Simulation summary

Formula	Case	Theory	Remark	(0/-1) charge transition level above the VBM of amorphous SiO2 [eV]	Trap level (0/-1) below EC of a-SiO2 [eV]
C on Si's site near the interface of SiO2 on 4H-SiC(1-100)	2.0 Å into the 4H-SiC from interface 1, at a site bonded to 4 C	DFT-HSE06	one site in one model; this method missed its lab check	5.23	2.24